First-principles data

HSE06, as a correction to r²SCAN+rVV10 run on Bi2S3 (Pnma), (100) surface finished: HSE06 E_vac − E_VBM at the most stable surface = 6.01 eV, E_vac − E_C (HSE06) = 4.14 eV
HSE06, as a correction to r²SCAN+rVV10 run on CuCd₂GaTe₄ (I4̄), (102) surface plane finished: HSE06 E_vac − E_VBM at the most stable surface = 5.41 eV, E_vac − E_C (HSE06) = 4.09 eV
HSE06, as a correction to r²SCAN run on In₃AlO₆ (Ia3̄), (111) surface plane finished: HSE06 E_vac − E_VBM at the most stable surface = 7.39 eV, E_vac − E_C (HSE06) = 4.24 eV
HSE06, as a correction to r²SCAN+rVV10 run on Zn₃SeS₂ (Cmc2₁), (110) surface plane finished: HSE06 E_vac − E_VBM at the most stable surface = 6.55 eV, E_vac − E_C (HSE06) = 3.40 eV
HSE06, as a correction to r²SCAN+rVV10 run on Zn₄TeSe₂S (I4̄), (102) surface plane finished: HSE06 E_vac − E_VBM at the most stable surface = 6.12 eV, E_vac − E_C (HSE06) = 3.70 eV
HSE06, as a correction to r²SCAN+rVV10 run on RbInO (C2/m), (31-1) surface (remark: about 0.3 eV more on a face of like energy) finished: HSE06 E_vac − E_VBM at the most stable surface = 2.86 eV, E_vac − E_C (HSE06) = 1.69 eV
HSE06, as a correction to r²SCAN+rVV10 run on Li₂In₂GeSe₆ (Cc), (010) surface plane (remark: a learned potential puts a cut that couldn't be used 0.07 J/m² lower) finished: HSE06 E_vac − E_VBM at the most stable surface = 6.60 eV, E_vac − E_C (HSE06) = 4.44 eV
HSE06, as a correction to r²SCAN+rVV10 run on Na₂HfS₃ (C2/m), (101̄) surface plane finished: HSE06 E_vac − E_VBM at the most stable surface = 5.89 eV, E_vac − E_C (HSE06) = 2.93 eV
HSE06, as a correction to r²SCAN+rVV10 run on CuGaSnS₄ (Imma), (110) surface plane finished: HSE06 E_vac − E_VBM at the most stable surface = 6.24 eV, E_vac − E_C (HSE06) = 4.66 eV
HSE06, as a correction to r²SCAN+rVV10 run on Li2ZnSiS4 (Pc), (010) surface finished: HSE06 E_vac − E_VBM at the most stable surface = 7.02 eV, E_vac − E_C (HSE06) = 2.34 eV
HSE06, as a correction to r²SCAN+rVV10 run on Dy₂Te₄SO₁₄ (P1̄), (010) surface plane (remark: 4f levels left out) finished: HSE06 E_vac − E_VBM at the most stable surface = 8.20 eV, E_vac − E_C (HSE06) = 3.30 eV
HSE06, as a correction to r²SCAN+rVV10 run on Ir₄Si₅ (P4̄c2), (112) surface plane (remark: the crystal distorts in a learned potential) finished: HSE06 E_vac − E_VBM at the most stable surface = 4.54 eV, E_vac − E_C (HSE06) = 3.85 eV
HSE06, as a correction to r²SCAN+rVV10 run on Na₂Pb₃S₄ (C2/m), (312̄) surface plane finished: HSE06 E_vac − E_VBM at the most stable surface = 4.83 eV, E_vac − E_C (HSE06) = 2.77 eV
HSE06, as a correction to r²SCAN+rVV10 run on YBiSe₃ (Pnma), (001) surface plane finished: HSE06 E_vac − E_VBM at the most stable surface = 5.95 eV, E_vac − E_C (HSE06) = 4.31 eV
HSE06, as a correction to r²SCAN run on Y₂CS (P6₃/mmc), (101̄0) surface plane finished: HSE06 E_vac − E_VBM at the most stable surface = 4.40 eV, E_vac − E_C (HSE06) = 3.72 eV
HSE06, as a correction to r²SCAN+rVV10 run on Tl2MoOF5 (I4mm), (100) surface (remark: the crystal distorts in a learned potential) finished: HSE06 E_vac − E_VBM at the most stable surface = 6.52 eV, E_vac − E_C (HSE06) = 3.42 eV